First-principles data

formula & symmetry & system & theory & remark & ionization energy [eV] \\
\hline
Bi$_4$InSbTe$_9$ & Cm, no. 8 & isolated sheet, 1L nanosheet & vdW-DF-cx & doubtful & 5.22 \\
InAlP$_2$ & Pmc2$_1$, no. 26 & (110) surface plane, film 10.4 angstroms in thickness & GGA-PBEsol & - & 5.45 \\
monoclinic sodium hydroxide & - & (010) surface plane, film 8.4 angstroms in thickness & r²SCAN & - & 4.47 \\
CdHgS$_2$ & Pmn2$_1$, no. 31 & (100) surface plane, film 8.3 angstroms in thickness & HSE06@PBE & - & 6.52 \\